{"compound": "monoclinic Ag2O4SiZn", "space_group": "Pc, monoclinic", "system": "temperature: 300", "method": "Boltzmann equation in PET-MAD, on a structure that the potential relaxed and DFT didn't", "average phonon broadening relative to mode frequency at 300 K from the BTE with a machine-learning force field [%]": 8.15}
{"compound": "Hf5ZnSb2", "space_group": "I4/mcm", "method": "Meep, on r2SCAN", "WGP extinction ratio at 365 nm [dB]": 24.3, "WGP transmittance at 365 nm [%]": 66}
{"compound": "orthorhombic BrGd3O8Si2", "space_group": "Ima2, orthorhombic", "method": "DFT (r2SCAN)", "K_0 [GPa]": 105}
{"compound": "Cu2NiO3", "space_group": "Pmmn", "method": "r2SCAN+U", "remark": "without scattering by spins", "BTE-calculated LTC along the a axis at 300 K using r2SCAN+U [W m⁻¹ K⁻¹]": 25.43, "b-axis κ_L at 300 K from the phonon BTE with r2SCAN+U [W m⁻¹ K⁻¹]": 20.07, "κ_ph ∥ c (300 K, BTE, r2SCAN with Hubbard U) [W m⁻¹ K⁻¹]": 15.59, "largest principal value of the r2SCAN+U BTE lattice thermal conductivity tensor at 300 K [W m⁻¹ K⁻¹]": 25.43, "average lattice thermal conductivity of the isotopically pure crystal at 300 K (BTE, r2SCAN+U) [W m⁻¹ K⁻¹]": 20.74}
{"compound": "orthorhombic O6Pt3Zn", "space_group": "Cmmm, orthorhombic", "method": "hybrid DFT (HSE06)", "calculated minimum direct energy gap [eV]": 1.31, "calculated band gap with SOC [eV]": 1.14, "calculated density [g/cm³]": 11.19, "signed distance to the hull of all other phases (positive above) [meV/atom]": -30}
{"compound": "monoclinic FeMgMo3O14V", "space_group": "P2_1, monoclinic", "method": "derived from displacements and Berry phases for the dielectric response (r2SCAN+U)", "mean infrared-active phonon frequency [1/cm]": 190}
{"compound": "(21-30)-oriented hexagonal PZr2 surface", "space_group": "P-62m, hexagonal", "method": "DFT (r2SCAN)", "surface energy γ [J m⁻²]": 1.70}
{"compound": "trigonal LaO6SbZr", "space_group": "P312, trigonal", "method": "PBE0", "optical dielectric constant": 3.65, "wavenumber of the lowest optical phonon at the Γ point [1/cm]": 103, "highest zone-centre vibrational frequency including the LO shift [1/cm]": 706}
{"compound": "monoclinic Ca3SSe2", "space_group": "Cc, monoclinic", "method": "r2SCAN+rVV10", "K_0 [GPa]": 38}
{"compound": "Zr5Ge4", "space_group": "P41212", "method": "DFT (r2SCAN)", "energy width of the hyperbolic regime [eV]": 0.00, "chroma √(a*² + b*²)": 4, "lightness in CIE L*a*b* colour space": 75, "a* (redness/greenness)": -1, "b* color value (+ yellow, − blue)": 4, "minimum plasma frequency over polarization directions [eV]": 1.44}
{"compound": "tetragonal gold monoiodide", "space_group": "P4_2/ncm, tetragonal", "method": "AMSET (on r2SCAN's bands)", "electron drift mobility in the photodiode [cm² V⁻¹ s⁻¹]": 49.1, "hole mobility in the photodiode [cm² V⁻¹ s⁻¹]": 65.0}
{"compound": "InSbTe3", "space_group": "R3m", "system": "temperature: 300, bands: hse06, doping: 19", "method": "Boltzmann transport with scattering in proportion to the density of states (r2SCAN's bands fitted to HSE06's, with spin-orbit coupling)", "n-type Seebeck coefficient S (10¹⁹ cm⁻³, 300 K, DOS-proportional scattering) [μV K⁻¹]": -180, "p-type Seebeck coefficient S (10¹⁹ cm⁻³, 300 K, DOS-proportional scattering) [μV K⁻¹]": 161}
{"compound": "(310)-oriented cubic Al2Gd3Ni6 surface", "space_group": "Im-3m, cubic", "method": "DFT (r2SCAN)", "surface energy γ [J m⁻²]": 1.60}
{"compound": "(301)-oriented tetragonal Mn6RhRu surface", "space_group": "P4/mmm, tetragonal", "method": "DFT (r2SCAN)", "surface energy γ [J m⁻²]": 1.98}
{"compound": "AgRhS2", "space_group": "P21/m", "method": "r2SCAN+rVV10", "mean atomic volume [Å^3/atom]": 19.1}
{"compound": "tetragonal GdKNaO5Ta", "space_group": "P4/nmm, tetragonal", "method": "DFT (r2SCAN)", "remark": "the magnetic order is undecided", "total magnetic moment per atom [μB/atom]": 0.78}